Simulation summary

According to r2SCAN meta-GGA, a freestanding sheet of AlB3P4 (remark: doubtful: it includes the strain energy of another functional's geometry) has an energy of mixing from BP and AlP as such sheets of 208.8 meV/atom.